Calculated properties

| compound | space group | observed | method | calculated band gap [eV] |
|---|---|---|---|---|
| InAlN2 | Cm | Al0.5In0.5N (alloy, wurtzite, P63mc): optical gap 2.56 eV (film, sputtered on sapphire, degenerate n-type 10^20-10^21 cm-3, Burstein-Moss shifted) | HSE06 | 2.70 |
| tetragonal Sr2FeH5 | I4/mmm | - | HSE06 | 0.00 |
| tetragonal HgMoO4 (mercury(II) molybdate) | I-4 | - | HSE06 | 3.12 |
| cubic Mg2NiGa | F-43m | - | r2SCAN | 0.00 |
| Sc2SeS2 | Immm | - | r2SCAN | 1.57 |
| tetragonal Sr2ScReO6 | I4/m | - | r2SCAN | 0.00 |
| monoclinic NaCaV2Se4 | P2/m | - | r²SCAN+rVV10 | 0.00 |
| tetragonal KSrAs | P4/nmm | - | DD-r²SCANH with spin-orbit coupling | 2.16 |
| tetragonal KLa2GaS5 | I4/mcm | - | HSE06 | 1.92 |
| monoclinic Mg2CdAs2 | Cm | - | HSE06 | 0.53 |
| rhombohedral TlBaI3 | R3c | - | PBE | 3.48 |
| hexagonal NaMgBi | P-62m | - | HSE06 | 0.00 |
| orthorhombic TlPbPS4 | Pnma | - | DD-r²SCANH with spin-orbit coupling | 2.81 |
| rhombohedral SrBi2F8 | R-3m | - | PBE0 | 7.76 |
| tetragonal LiZnAl4Sb5 | I-4 | - | r2SCAN | 1.33 |
| orthorhombic KBaLaI6 | Fdd2 | - | r2SCAN | 3.60 |